Within r2SCAN+rVV10, t-Hf$_{0.5}$Zr$_{0.5}$O$_2$:Gd (P42/nmc) with 6.25% Gd on the cation sublattice and 1.56% charge-compensating V_O on the O sublattice (Hf$_{15}$Zr$_{15}$Gd$_2$O$_{63}$ SQS supercell, one configuration, matched to the polar phase's (001) plane at -2% biaxial strain, own lowest-energy orientation) is found to have an effective coordination number of Gd of 7.8, a mean bond length of Gd of 2.344 Å, an effective coordination number of Hf of 6.3, a mean bond length of Hf of 2.112 Å, an effective coordination number of Zr of 6.9 and a mean bond length of Zr of 2.156 Å.

Within ωB97M-V/SMD//B3LYP-D4, the H$_3$PO$_4$-facilitated splitting of the Si–N linkage of Si(NH$_2$)(OH)$_2$-NH$_2$ (a molecular model of silicon nitride) by water in aqueous media (microsolvated by 3 extra waters, 1 mol/L etchant, associative route) (remark: this method missed its lab check) is found to have an electronic energy of the reactant complex relative to the separated reactants of -77.2 kJ/mol, an electronic energy of the first transition state relative to the separated reactants (Si-O forms) of -70.2 kJ/mol, an electronic energy of the first intermediate relative to the separated reactants (adduct) of -92.9 kJ/mol, an electronic energy of the second transition state relative to the separated reactants (H transfer) of -80.5 kJ/mol, an electronic energy of the second intermediate relative to the separated reactants (adduct) of -89.1 kJ/mol and an electronic energy of the third transition state relative to the separated reactants (2 H transfers) of -71.8 kJ/mol.

An O atom (bonded to 3 In and 1 Zn; 2.88 Å from the defect) at an O vacancy holding one H (charge +1; as H on metal; the missing O was bonded to 2 In and 2 Ga; nearest metals Ga at 1.8 Å, Ga at 2.1 Å, In at 2.5 Å, In at 2.5 Å and Zn at 3.2 Å) in amorphous oxide with a metal composition of In:Ga:Zn = 4:2:3 was studied in HSE06 on r2SCAN geometries (remark: such values missed their lab check; a learned potential made the glass), where its quadrupole coupling C_Q of ¹⁷O equals -2.16 MHz.

A substitutional Os impurity in diamond (C) (global-minimum configuration found for each charge state) was studied in HSE06, where its change in formation energy at a hydrostatic volume change of -1.5% (charge +1, Fermi level at the valence band top) equals 611 meV, its change in formation energy at a hydrostatic volume change of +1.5% (charge +1, Fermi level at the valence band top) equals -594 meV, its change in formation energy at -2% biaxial strain in the (001) plane in the most favourable orientation (charge +1, Fermi level at the valence band top) equals 1448 meV, its change in formation energy at +2% biaxial strain in the (001) plane in the most favourable orientation (charge +1, Fermi level at the valence band top) equals -1199 meV, its change in formation energy at -1% strain under uniaxial stress along [110] in the most favourable orientation (charge +1, Fermi level at the valence band top) equals 367 meV and its change in formation energy at +1% strain under uniaxial stress along [110] in the most favourable orientation (charge +1, Fermi level at the valence band top) equals -300 meV.

Within ωB97X-D3(BJ), the gas-phase oxidative addition RhCl(PF3)2 + HCl → RhHCl2(PF3)2 is found to have a Cl-H distance (broken bond, in the product) of 3.01 Å, a Cl-H Mayer bond order (broken bond, in the product) of 0.00, a Rh-Cl distance (new bond in the product) of 2.31 Å, a Rh-Cl Mayer bond order (new bond in the product) of 0.81, a Rh-H distance (new bond in the product) of 1.50 Å and a Rh-H Mayer bond order (new bond in the product) of 0.91.

Within r2SCAN, the 12 non-hydroxyl O atoms (those within 4 Å of the defect) at interstitial H (charge -1; as a hydroxyl; nearest metals Zn at 2.3 Å, Zn at 2.5 Å, In at 2.8 Å, In at 2.8 Å and Zn at 2.9 Å) in amorphous oxide with a metal composition of In:Ga:Zn = 3:1:2 (remark: not checked against measurements; a learned potential made the glass; it may ionize in a larger cell; metals trap two of the electrons, and in HSE06 such forms are almost never as stable as charge +1; without the cell's charged background, about 0.2 eV higher per unit of positive charge) is found to have a mean initial-state O 1s binding-energy shift (relative to the same atoms without the defect) of 0.04 eV.

an isolated slab with 8 metal-atom layers built from bulk P42/nmc ZrO$_2$ in the (100) orientation (orientation given for a 3.6 × 3.6 × 5.2 Å bulk cell, each surface with 3 NH in place of 3 O per 37 Å²) was studied in PBEsol on r2SCAN+rVV10 geometries (remark: not checked against measurements; it may have no barrier to the lower form; rough, as the bare film leaves this phase; only metastable), where its energy change from the bare film (per O replaced by NH, taking up NH3 and giving off H2O, negative if favorable) equals 1.074 eV.

Within TASK on r2SCAN geometries, germanium (space group Fd-3m) substitutionally doped with tellurium to 2.0×10²⁰ atoms/cm³ (0.463 atomic percent) (neutral dopants in a periodic supercell, undoped r2SCAN lattice parameters, without SOC, CBM taken at L) (remark: not checked against measurements; the band edge that is followed isn't the host's outermost in this method; its carriers are neither clearly free nor bound) is found to have a computed change in the band gap on doping (between the host-like band edges) of -0.028 eV.

Within ωB97M-V/SMD//B3LYP-D4 with 12 explicit outer waters, Cd(C$_3$H$_4$N$_2$)(H$_2$O)$_5$²⁺ (aq) (octahedral, singlet, ligand bound by 1 ring N, protonated at ring N; ligand, in any protonation state: pyrazole) is found to have a total intrinsic atomic orbital charge on the outer waters of 0.47 e.

A Zn atom (bonded to 4 O; 3.96 Å from the defect) at interstitial H (charge -1; as H on metal; nearest metals Ga at 1.6 Å, Zn at 2.0 Å, Ga at 2.8 Å, In at 3.0 Å and Ga at 3.3 Å) in InGaZnO$_4$ in the amorphous phase was studied in LAK on r2SCAN geometries (remark: such values missed their lab check; a learned potential made the glass; usually not the lowest form at this charge; includes a lasting rearrangement of the glass), where its quadrupole coupling C_Q of ⁶⁷Zn equals 30.8 MHz.

interstitial B at the Σ5 (310)[001] symmetric tilt grain boundary in bcc Mo (one B atom per 0.31 nm² of boundary, pulled along its normal at 0 K with the lateral lattice held, 52-site bicrystal 5.2 Å across at its narrowest with boundaries 13 Å apart, strain counted from the clean bicrystal's length, tension positive) was studied in PBEsol, where its normal stress (at 15.75% strain) equals 33.5 GPa.

Within ωB97M-V//ωB97X-D3(BJ), the gas-phase dissociation MoCp2(OMe)⁻ → MoCp2⁻ + OCH3 (remark: not checked against measurements) is found to have a dissociation energy at 0 K of 2.97 eV.

One N2 molecule in Si$_3$N$_4$ glass (guest in the most stable position of one cell, its centre 2.63 Å from the nearest atom of the empty glass, nearest guest–host pair N–N at 2.55 Å) was studied in rev-vdW-DF2 on r2SCAN+rVV10 geometries (remark: not checked against measurements; a learned potential made the glass; for the intact gas, which may also react with the glass), where its solution energy (from the free gas, negative if bound) equals 1.06 eV.

A P-site vacancy in zinc-blende InP (overall spin moment 0 μB when the defect charge is +3, 1 μB when it is +2) was studied in HISS (remark: one charge is never the lowest (negative U); such values missed their lab check), where its relaxation energy (charge +3, from the geometry of charge +2) equals 0.53 eV, its Huang Rhys factor (charge +3, from the geometry of charge +2) equals 50, its effective phonon energy (charge +3, along the +3/+2 configuration coordinate) equals 10 meV, its relaxation energy (charge +2, from the geometry of charge +3) equals 0.45 eV, its Huang Rhys factor (charge +2, from the geometry of charge +3) equals 44 and its effective phonon energy (charge +2, along the +3/+2 configuration coordinate) equals 10 meV.

the gas-phase dissociative electron attachment e⁻ + AsOF2 → AsF2 + O⁻ was studied in PBE0-D3(BJ)//ωB97X-D3(BJ) (remark: not checked against measurements), where its thermochemical threshold energy at 0 K equals 1.99 eV.

Within HSE06 (partly with r2SCAN force constants) + T-matrix and Boltzmann transport, Mn on Ga's site in wurtzite GaN (P63mc) (neutral, 4 unpaired electrons, 1e20 defects/cm³, averaged over directions) (remark: the same calculation in r2SCAN missed its lab check; leaves out scattering by the defect's spin or reorientation; from a small supercell, whose images affect the defect strongly) is found to have a lattice thermal conductivity at 300 K (free paths limited by boundaries to 20 nm) of 17.5 W/(m K), a lattice thermal conductivity at 300 K (free paths limited by boundaries to 100 nm) of 37.6 W/(m K) and a lattice thermal conductivity at 300 K (free paths limited by boundaries to 1000 nm) of 61.6 W/(m K).

Within r2SCAN+rVV10, a surface O atom (bonded to H and Hf, and to Hf of the adsorbate; 1.5 Å below the adsorbate-free surface's top heavy atom) beside the adsorbed product of the step O-H* + HfCl4 → O-HfCl3* + HCl on amorphous HfO$_2$ surface at a coverage of 6.7 OH per nm² (adsorbed at an areal density of 0.84/nm²) (remark: one small patch, and a learned potential made the glass; the product may have lower forms) is found to have a bond length O-H of 0.96 Å, a bond length O-Hf of 2.13 Å and a bond length O-Hf (to the adsorbate) of 2.12 Å.

Within transition-state theory on r2SCAN-D4//PBE0-D3(BJ), the gas-phase reaction Sn(NMe2)4 → SnH(NMe2)3 + MeN=CH2 (remark: not checked against measurements) is found to have a log10 of the high-pressure rate constant in s⁻¹ (200 °C) of -9.1, a log10 of the high-pressure rate constant in s⁻¹ (300 °C) of -5.0 and a log10 of the high-pressure rate constant in s⁻¹ (400 °C) of -2.2.

Within HSE06-D3(BJ)//r2SCAN+rVV10 with a ωB97M-V cluster correction, the etch step (*NH)(*O)2SiF + HF(g) → (*NH)(*O)SiF2 + *OH (HF breaking the Si-O back bond; NH in place of one of the site's O neighbours) on α-cristobalite SiO$_2$(101) surface with 4.9 single silanols/nm² (1.63 nm² supercell) (remark: not checked against measurements) is found to have an adsorption energy before reaction (negative if bound) of -0.63 eV and a reaction energy (from the separated reactants to the product) of 0.40 eV.

the HF-facilitated splitting of the Si–N linkage of Si(NHSiH$_3$)$_2$(OH)-NHSiH$_3$ (a molecular model of silicon nitride) by water in aqueous media (microsolvated by 3 extra waters, 1 mol/L etchant, associative route) was studied in LC-ωPBE-D3(BJ)/SMD//B3LYP-D4 (remark: this method missed its lab check; ωB97M-V's Si-N barriers are far below those from measured etch rates), where its Gibbs energy barrier at 25 °C (largest rise from the reactants or any minimum reached first) equals 65.2 kJ/mol and its log10 of the Eyring rate per bond in s⁻¹ (25 °C, 1 mol/L of etchant) equals 1.4.

The reaction Si2H6(g) + Cl* → SiH3* + SiH3Cl(g) (exchange with a surface group; the two bonds swap partners) at a surface Si atom that is rebonded to a step on Si(001)-(2×1):Cl with rebonded SB steps (surface cell area 4.73 nm²) was studied in transition-state theory on HSE06-D3(BJ)//r2SCAN+rVV10 with a ωB97M-V cluster correction (remark: not checked against measurements), where its log10 of the rate constant of crossing the barrier in s⁻¹ (from the adsorbed state, 800 °C) equals 0.9 and its log10 of the rate constant of crossing the barrier in s⁻¹ (from the adsorbed state, 1000 °C) equals 2.6.

one Fe atom on free-standing monolayer 1H-WSe2 with one Se vacancy in the upper face (where it lands from below) was studied in r2SCAN+rVV10 (remark: this method missed its lab check), where its height above the sheet's mid-plane equals -3.04 Å.

the aqueous cleavage of the Si-O bond of Si(OH)2-O in the ring Si(OH)2O(Si(OH)2O) (a cluster model of strained SiO2) by HF (microsolvated by 3 extra waters, 1 mol/L etchant, associative route) was studied in DLPNO-CCSD(T)/CBS//B3LYP-D4 plus ωB97M-V/SMD solvation (remark: this method missed its lab check; the change with temperature is unreliable), where its log10 of the Eyring rate per bond in s⁻¹ (80 °C, 1 mol/L of etchant) equals 6.4.

Cu on In's site in bixbyite In2O3 (Ia-3) (charge -1, spin 1/2, on the In site with 6 O at a mean 2.19 Å, about C2 symmetry) was studied in HSE06, where its net spin on all the Cu atoms equals 0.76 electrons, its net spin on all the In atoms equals 0.00 electrons and its net spin on all the O atoms equals 0.24 electrons.

Within scalar-relativistic CCSD(T), a single gas-phase pair of neutral P and Mo atoms (lowest state found, E(AB) − E(A) − E(B)) (remark: not checked against measurements) is found to have an interaction energy (2 Å apart) of -2.741 eV.

interstitial C in the subsurface of Al-terminated θ-CuAl$_2$(001) (energetically most favourable site 2.15–4.3 Å into the slab, at 1.4 C atoms per square nanometre) was studied in BEEF-vdW on rescaled rev-vdW-DF2 geometries (remark: the same calculation in rev-vdW-DF2 missed its lab check on pure metals), where its absorption energy (C taken from gaseous CH4 minus 2 H2, negative if exothermic) equals 2.63 eV and its energy relative to C on the surface equals 0.52 eV.

Within PBEsol ΔSCF on HSE06 geometries, an In atom (bonded to 2 O at 2.07 to 2.10 Å and 2 As at 2.65 to 2.67 Å; 0.5 Å into the In0.5Ga0.5As from the interface) in a stack of Al$_2$O$_3$ on the cation-terminated (001) face of In$_{0.5}$Ga$_{0.5}$As (remark: atoms' shifts narrowly missed their lab check; one small model of the interface; the alloy is an ordered stand-in) is found to have a core-level In 3d binding-energy shift (relative to the mean line inside the In0.5Ga0.5As) of 0.28 eV, an initial-state part of the In 3d shift (relative to the mean line inside the In0.5Ga0.5As) of -0.09 eV and a final-state (screening) part of the In 3d shift (relative to the mean line inside the In0.5Ga0.5As) of 0.37 eV.

Within dielectric-dependent range-separated hybrid r2SCAN, B interstitial inside the layer of free-standing monolayer 2H-WS$_2$ is found to have a highest stable charge of 1 e and a lowest stable charge of -1 e.

Within CCSD(T)//PBE0-D3(BJ), the gas-phase reaction TaCl4(NEt2) → TaHCl4 + EtN=CHMe (remark: not checked against measurements; the saddle lies below the separated products) is found to have an activation enthalpy at 298 K (one step) of 177.9 kJ/mol.

Within ωB97M-V/SMD//B3LYP-D4 with no outer waters, the ligand exchange [Al(H$_2$O)$_6$]³⁺ + F⁻ → [AlF(H$_2$O)$_5$]²⁺ + H$_2$O in water (remark: this method missed its lab check; the method's mean absolute error on like measurements is 8.1 log units) is found to have a log10 of the binding constant at 25 °C of 25.7 and a standard Gibbs energy of reaction at 25 °C of -146.8 kJ/mol.

Within rev-vdW-DF2, BBr/W(110) is found to have a shortest bond from adsorbate B to surface W of 2.19 Å and a B-Br bond length within the adsorbate of 1.94 Å.

Within CCSD(T)//ωB97M-V, the gas-phase reaction SrCp2 + NH3 → SrCp(NH2) + CpH (remark: not checked against measurements; the saddle lies below the separated products; the barrier from the reactants' complex may be much higher) is found to have an activation enthalpy at 298 K (one step, from separated reactants) of 90.0 kJ/mol.